DFT results

The etch step NF3(g) → F (on 1 Hf) + NF2 (on 1 Hf) (NF3 breaking its N-F bond) on clean monoclinic HfO2(-111) surface (1.31 nm² cell) was studied in r²SCAN+rVV10, where its net Bader charge on the reacting Hf atom at the saddle point equals 2.73 e, its net Bader charge on the reacting O atom at the saddle point equals -1.33 e, its net Bader charge on the reacting N atom at the saddle point equals 0.78 e and its net Bader charge on the reacting F atom at the saddle point equals -0.53 e.
Within r²SCAN+rVV10, the reaction HfCl4 → HfCl3* + Cl* at a full inhibitor layer of diethyl sulfide (bound by Et2S → C2H5S* + C2H5*; 2.7 per nm²), less one molecule per cell, on clean tungsten (110) surface (1.48 nm² cell) is found to have a Bader partial charge on the reacting Hf atom in the transition-state structure of 1.94 e and a Bader partial charge on the reacting Cl atom in the transition-state structure of -0.64 e.